Calculated properties

| Compound | Case | Method | Remark | Isotropic ¹⁷⁷Hf hyperfine coupling a [MHz] | Axial ¹⁷⁷Hf hyperfine coupling b (A∥ = a + 2b) [MHz] |
|---|---|---|---|---|---|
| ferroelectric orthorhombic HfO2 | oxygen divacancy (V_{O}–V_{O}), charge +1, spin 1/2, on the O site with 3 Hf at a mean 2.10 Å and the O site with 4 Hf at a mean 2.18 Å, about C1 symmetry, nucleus: Hf with 6 O at 2.04 to 2.22 Å, 6.5 Å from the atom with the most spin | r²SCAN on HSE06 geometries | hardly checked against measurements for such a metal; the electron may be partly the host's own; the orbital term is left out, and may be large; the isotropic part lacks core polarization | 56.8 | 5.61 |